First-principles data

- B substituting for Si at the metastable form of the coincidence interface of C54 TiSi2(001) with N-terminated TiN(111), energetically preferred site, 1.38 nm² of interface per solute atom, supercell of 7:19 surface unit cells, rotated 4.2°, strain on TiN -3.1% and -3.6%, cell setting with a shortest and c longest: r²SCAN (remark: an idealized interface, with no sites tried inside the TiN; the clean interface may be only metastable) smallest B-Si spacing around the B solute 1.94 Å, smallest B-Ti spacing around the B solute 2.36 Å, net Bader charge of the B solute -2.28 e, Voronoi cell volume of the B solute 11.2 Å3